DFT results

ordered Sn0.5Ge0.25Si0.25O2 [P2/m], (001)-plane biaxial strain: -3% | rigid-ion Morse (force field) | volume: 10.0 Å³ per atom